When Li7Ba3Au2 (space group P-3m1) is calculated with r²SCAN, the lowest optical vibration at Γ is 14 cm⁻¹, the highest vibration at Γ, without the longitudinal shift is 366 cm⁻¹ and the frequency of Ba in step with its own copies is 47 cm⁻¹.